Simulation summary

r2SCAN+rVV10 gives a (100)-oriented orthorhombic CoSiZr surface (#62) (12.8 Å film) a density of states within about 0.2 eV of the Fermi energy of 0.680 states/eV per atom.
PBEsol predicts that tetragonal Ru₂V₃ (#123) has a density of states within about 0.2 eV of the Fermi energy of 1.119 states/eV per atom, a VRH shear modulus G of 93.19 GPa, a Young's modulus E in the Hill approximation of 249.9 GPa, a C11 of 390.8 GPa, a C12 of 198.0 GPa and a C13 of 193.1 GPa.